First-principles data

[DFT (PBE)] HfPdGe [#129]: average DOS within approximately ±0.2 eV of the Fermi level = 0.738 states/eV per atom
[PBE+U] Na3Ag3FeO4 [#186]: net magnetic moment μ = 0.0 Bohr magnetons per atom
[DFT (r2SCAN)] In3GaTe4 [#97], under an applied pressure of 1.5 GPa: volume change = -5.502 %
[DFT (PBEsol)] ZrRuN2 [#166], +3.6% shear deformation between [0001] and [1-100]: mean nearest-neighbour (NN) spacing = 2.142 Å, shortest center-to-vertex distance in the Ru coordination polyhedron = 2.119 Å, first-shell Ru bond distance (max.) = 2.164 Å
[HSE06@PBE] MgZnO2 [#156], P3m1 configuration, 17% heteroatomic pairs: theoretical electronic band gap = 3.2 eV; vs measured: Mg0.5Zn0.5O (alloy): band gap 4.5 eV (film)
[optB88-vdW] TiSi2O6 [#21]: theoretical Eg^dir = 4.095 eV
[DFT (PBEsol)] titanium dioxide [#154], -1.6% uniaxial strain parallel to [1-100]: electron effective mass = 1.15 mₑ; vs measured: unstrained TiO2 (anatase, I41/amd): electron mass 1 m_e (approximate)
[SevenNet-l3i5 (machine-learned potential)] HfZr4O10 [#87], (100)-plane biaxial strain: +1.5%: frequency of the lowest Γ-point optical mode (negative values denote imaginary frequencies) = 38.00 cm-1
[DFT-LDA] rubidium dichromate [#15], -1.5% uniaxial strain parallel to [010]: first-shell Rb bond distance (max.) = 2.964 Å, avg. transverse strain εT = 0.168 %
[BLYP] Ga2AlSb3 [#156]: volume per atom = 32 Å³/atom
[r2SCAN+rVV10] Sn3Si7 [#160], (0001)-plane biaxial strain: -0.8%: volume per atom = 24 Å³/atom
[DFT (PBEsol)] SnSi5C6 [#8], (001)-plane biaxial strain: +1.2%: theoretical Eg^dir = 1.168 eV